When YbCrO3 (Pnma) is measured, the ordered moment is 2.8 μB (orthorhombic perovskite, for Cr, neutron diffraction). We ran r2SCAN+U on orthorhombic YbCrO₃ (ytterbium chromite) (Pnma) and found that its maximum on-site magnetic moment is 2.35 μ_B, its magnetization is 0.00 T and its E(lowest non-FM order) − E(FM) is -33 meV per magnetic atom.
We ran r2SCANh on monoclinic Dy₂MnPdO₆ (dysprosium manganese palladium oxide) (P2₁/c) (remark: 4f moments left out) and found that its maximum on-site magnetic moment is 2.58 μ_B, its magnetization is 0.00 T and its E(lowest non-FM order) − E(FM) is -12 meV per magnetic atom.
In experiments on CuCr2S4 (Fd-3m), the saturation moment per atom is 0.654 μB (spinel, 4 K). We ran DFT (r2SCAN) on CuCr2S4 (Fd-3m) and found that its maximum on-site magnetic moment is 2.68 μ_B, its magnetization is 0.50 T, its spin polarization ratio at the Fermi energy (absolute value) is 61 % and its E(lowest non-FM order) − E(FM) is 42 meV per magnetic atom.
When hexagonal Ba₃CrSe₅ (barium chromium selenide) (P6₃/mcm) is calculated with DFT (r2SCAN), the maximum on-site magnetic moment is 2.90 μ_B, the magnetization is 0.00 T, the spin polarization ratio at the Fermi energy (absolute value) is 0.00 % and the E(lowest non-FM order) − E(FM) is -12 meV per magnetic atom.
When tetragonal TbScTe (terbium scandium telluride) (P4/nmm) is calculated with DFT-PBEsol (remark: 4f moments left out; the magnetic order is undecided), the maximum on-site magnetic moment is 0.33 μ_B, the magnetization is 0.00 T, the spin polarization ratio at the Fermi energy (absolute value) is 0.00 % and the E(lowest non-FM order) − E(FM) is -3 meV per magnetic atom.
When CsFeF3 (6H, P63/mmc) is measured, the saturation moment per atom is 0.262 μB. We ran r2SCAN+U on monoclinic CsFeF₃ (cesium iron fluoride) (C2/c) and found that its maximum on-site magnetic moment is 3.46 μ_B, its magnetization is 0.19 T and its E(lowest non-FM order) − E(FM) is -18 meV per magnetic atom.
We ran r2SCAN+D4 on YbS2 (Fddd) (remark: the magnetic order is undecided) and found that its maximum on-site magnetic moment is 0.44 μ_B, its magnetization is 0.09 T, its spin polarization ratio at the Fermi energy (absolute value) is 92 % and its E(lowest non-FM order) − E(FM) is 4 meV per magnetic atom.
We ran DFT (r2SCAN) on monoclinic MnBO₃ (C2/c) and found that its maximum on-site magnetic moment is 3.27 μ_B, its magnetization is 0.00 T and its E(lowest non-FM order) − E(FM) is -5 meV per magnetic atom.